Task: estimate the r2SCAN meta-GGA result for a (101)-oriented LiY$_{2}$AlO surface (space group P4/mmm, tetragonal).
Answer: work function φ 3.11 eV